Calculated properties

PBEsol on r2SCAN+rVV10 geometries predicts that a metal–ferroelectric–metal stack (P4mm PbZr0.5Ti0.5O3 (001) film, RhAl (001) electrodes with Rh termination, short-circuited) (17 cation planes thick, ending in PbO, ordered alloy, CsCl-type RhAl strained to fit the film, abrupt single-domain model) (remark: the same calculation in r2SCAN+rVV10 missed its lab check; the electrode is strained by up to 5.2%; includes any change in the interface's bonding) has an electron barrier with polarization pointing away from the electrode minus that with it pointing toward the electrode of 0.46 eV.